We ran r2SCAN+rVV10 on a-SiO2–Al2O3–B2O3 (83 mol% SiO2, 8.8 mol% Al2O3, 8.2 mol% B2O3) (remark: a learned potential made the glass) and found that its density (d) is 2.173 g/cm³, its Young modulus is 62.099 GPa, its average cation coordination number is 3.842, its mean bond length is 1.607 Å and its formation energy per atom (E_form) is -2.922 eV per atom.
We ran r2SCAN+rVV10 on a-Ge15As18Se67 (at.%) (remark: a learned potential made the glass) and found that its average As Born effective charge Z* is 1.64 e, its average Ge Born effective charge Z* is 2.43 e and its average Se Born effective charge Z* is -0.98 e.